Simulation summary

gaseous methanethiol (MeSH), S atom (bonded to H and C), single molecule in vacuum by r2SCAN+rVV10 -> d(S–H) 1.34 Å, d(S–C) 1.81 Å
α-cristobalite SiO2(101) with 4.9 single silanols per nm², S atom (in Br2HHfS; bonded to H and Hf; accepting an H bond from O) of the adsorbed product of the step O-HfBr3* + H2S → O-HfBr2(SH)* + HBr (earlier: HfBr4 binds at O-H and loses Br as HBr), coverage 0.61 per nm² by r2SCAN+rVV10 (remark: the product may have lower forms) -> d(S–H) 1.34 Å, d(S–Hf) 2.47 Å, r(H···A) as hydrogen-bond acceptor from O–H 2.23 Å, vertical distance above the highest heavy atom of the adsorbate-free surface 1.7 Å
O(2×1)/Mo(110) with threefold-hollow adsorption at θ_O = 0.5, S atom (bonded to 2 H, and to Mo of the surface) of intact adsorbed H2S, coverage 0.89 × 10¹⁴ cm⁻² by r2SCAN+rVV10 (remark: at best metastable, as a reacted form is lower) -> d(S–H) 1.35 Å, length of the S-Mo bond to the substrate 2.63 Å, vertical distance above the highest heavy atom of the adsorbate-free surface 1.5 Å
bare (001) surface of C54-TiSi2, S atom (bonded to H and C, and to Ti of the surface) of intact adsorbed BuSH, coverage 0.64 × 10¹⁴ cm⁻² by r2SCAN+rVV10 (remark: the thin slab distorts; the surface is metastable, as it has a lower form) -> d(S–H) 1.35 Å, d(S–C) 1.84 Å, length of the S-Ti bond to the substrate 2.57 Å, vertical distance above the highest heavy atom of the adsorbate-free surface 2.6 Å
bare GaAs(110) surface, S atom (bonded to H and C, and to Ga of the surface) of intact adsorbed EtSH, coverage 0.74 × 10¹⁴ cm⁻² by r2SCAN+rVV10 -> d(S–H) 1.37 Å, d(S–C) 1.83 Å, length of the S-Ga bond to the substrate 2.50 Å, vertical distance above the highest heavy atom of the adsorbate-free surface 1.6 Å
gaseous tert-butanethiol (tBuSH), S atom (bonded to H and C), single molecule in vacuum by r2SCAN+rVV10 -> d(S–H) 1.34 Å, d(S–C) 1.85 Å
hydroxylated monoclinic HfO2(-111) surface (2.3 terminal OH/nm², 2.3 bridging OH/nm²), S atom (bonded to H and C, and to Hf of the surface; donating an H bond to O) of intact adsorbed MeSH, coverage 0.76 × 10¹⁴ cm⁻² by r2SCAN+rVV10 -> d(S–H) 1.37 Å, d(S–C) 1.81 Å, length of the S-Hf bond to the substrate 2.80 Å, donated H-bond length (H···O) 1.84 Å, vertical distance above the highest heavy atom of the adsorbate-free surface 1.0 Å
hydroxylated monoclinic ZrO2(-111), with 4.5 bridging OH per nm², S atom (in SH; bonded to H, and to 2 Zr of the surface; accepting an H bond from O) of reacted H2S (split into SH (on Zr) and H (on O)), coverage 0.75 per nm² by r2SCAN+rVV10 (remark: other products may be lower) -> d(S–H) 1.34 Å, minimum S–Zr bond distance to the substrate 2.78 Å, maximum S–Zr bond distance to the substrate 3.00 Å, r(H···A) as hydrogen-bond acceptor from O–H 2.39 Å, vertical distance above the highest heavy atom of the adsorbate-free surface 0.7 Å